{"compound": "ZrTaTiWC4", "space_group": "Cm", "method": "TPSS", "remark": "doubtful: it includes the strain energy of another functional's geometry", "mixing energy relative to ZrTi2WC4 and ZrTa2WC4 in the C2/m structure [meV atom⁻¹]": -12.64}